According to HSE06 on r2SCAN geometries, an O atom (bonded to 1 Ga and 2 Zn; 2.76 Å from the defect) at interstitial H (charge +1; as a hydroxyl; nearest metals In at 2.6 Å, In at 2.7 Å, Ga at 3.0 Å, Ga at 3.0 Å and Zn at 3.4 Å) in amorphous InGaZnO4 (remark: such values missed their lab check; a learned potential made the glass) has an oxygen-17 quadrupolar coupling C_Q of 6.13 MHz.